Computed values

Crystal & Space group & System & observed & Theory & Remark & Mean electron mass [m_e] \\
\hline
wolframite-type MgWO4 & P2/c & +0.75% uniaxial strain along [100] & - & DFT (PBEsol) & - & 2.29 \\
orthorhombic Cu2BiSbS2F4 & Amm2, #38 & - & - & vdW-DF3-opt1 & - & 0.48 \\
Ba3Nb2O8 & R-3m & on the lattice of Sr3Nb2O8 & - & DFT (PBEsol) & - & 0.70 \\
monoclinic Y2Si2Se7 & C2/m, #12 & - & - & DFT (PBEsol) & - & 0.29 \\
keatite (silica) & - & - & SiO2 (amorphous): electron mass = 0.5 m_e (film, tunnelling effective mass, thermally grown thin oxide, Fowler-Nordheim tunnelling) & r2SCAN meta-GGA & - & 0.53 \\
rhombohedral RbIF6 & R-3m, #166 & - & - & AM05 & doubtful & 5.09 \\
monoclinic Al2TaNbO8 & Cm, #8 & -1% (100) biaxial strain & - & DFT (PBEsol) & doubtful & 1.49 \\
Sn3S4Se2 & - & sheet, +1.5% biaxial strain in its plane & - & DFT (PBEsol) & doubtful & 0.36 \\
orthorhombic Co2ClI5 & Amm2, #38 & - & - & r2SCAN+rVV10 & - & 0.64 \\
rhombohedral Al7As4Sb3 & R3, #146 & under uniaxial strain of +2.4% in the [0001] direction & - & rVV10 & - & 0.07 \\
triclinic C2H7N3O2 & P-1, #2 & at p = 1 GPa & - & r2SCAN+D3(BJ) & - & 3.00 \\
monoclinic BaSF & C2/m, #12 & - & - & HSE06 hybrid DFT & - & 1.60 \\
Ge4RuP4 & P1 & -2.25% uniaxial strain along [100], other dimensions held & - & r2SCAN meta-GGA & - & 0.24 \\
rhombohedral Li3MoO3Cl3 & R3, #146 & - & - & r2SCAN meta-GGA & - & 4.67 \\
orthorhombic Rb2TaNbO6 & Imm2, #44 & +1.12% shear deformation between [010] and [100] & - & r2SCAN meta-GGA & - & 0.56 \\
Ga2AlAs3 & Cm & - & - & r2SCAN meta-GGA & - & 0.09 \\
rhombohedral LaClAt2 & R3m, #160 & +2% (0001) biaxial strain & - & N12-SX & - & 0.74 \\
Ba2SbTaO6 & C2/m & - & - & r2SCAN meta-GGA & doubtful & 0.49 \\
Si3Ge5O16 & P1 & at 1.5 GPa & - & vdW-DF2 & - & 0.45 \\
triclinic C10H12N4O5Se & P1, #1 & - & - & mBJ & doubtful & 8.89 \\
1T-platinum disulfide & - & +3% (10-10) biaxial strain & - & r2SCAN+D3(BJ) & - & 0.32 \\
RbCrS2O8 & P-3 & - & - & mBJ & doubtful & 4.86 \\
tetragonal Nb2Co2GaP & I-42d, #122 & - & - & r2SCAN meta-GGA & - & 0.96 \\
orthorhombic C3H5N3O8 & Cmc21, #36 & -1.5% (001) biaxial strain, out-of-plane dimension fixed & - & rVV10 & doubtful & 6.33 \\
AuRhO2 & P63/mmc & - & - & DFT (PBEsol) & doubtful: the gap is so narrow that the bands may be inverted & 0.50 \\
monoclinic Al2Sn2O7 & C2/c, #15 & using the Al2Ge2O7 cell parameters & - & r2SCAN meta-GGA & - & 0.36 \\
In2ScAl2N5 & I-4m2 & on the lattice of In2GaAl2N5 & - & DFT (PBEsol) & - & 0.23 \\
rhombohedral Cs3KF4 & R3m, #160 & - & - & r2SCAN meta-GGA & - & 0.47 \\
rhombohedral Al4B3P3As4 & R3m, #160 & under uniaxial strain of +1.5% in the [0001] direction & - & AK13 & - & 0.23 \\
orthorhombic K4Cu2AsSb & Amm2, #38 & - & - & revTPSS & - & 0.37 \\
orthorhombic Ba2ZnS3 & Pnma, #62 & - & - & HSE06 hybrid DFT & - & 0.55 \\
tetragonal Zr2N2O & I4/mmm, #139 & +3% (100) biaxial strain, out-of-plane dimension fixed & - & GLLB-SC & doubtful & 0.46 \\